With optB86b-vdW, we obtain for rock-salt zirconium carbide (Fm-3m, cubic) a DOS at E<sub>F</sub> of 0.152 states/eV per atom and a mean Fermi velocity ⟨v<sub>F</sub>⟩ of 5.360 10⁵ m/s.
Calculations on NiPd (R-3m, rhombohedral) (+1.5% biaxial strain in the (0001) plane) with DFT-PBE yield a DOS at E<sub>F</sub> of 1.605 states/eV per atom, a mean Fermi velocity ⟨v<sub>F</sub>⟩ of 2.845 10⁵ m/s, an electron spin polarization in an energy window around E<sub>F</sub> of -82.25 %, a max. atomic spin moment m<sub>s</sub> of 0.865 μ_B, a strain energy E<sub>s</sub> of 5.654 meV/atom and an average of the two in-plane principal stresses (tension taken as positive) of 4.491 GPa.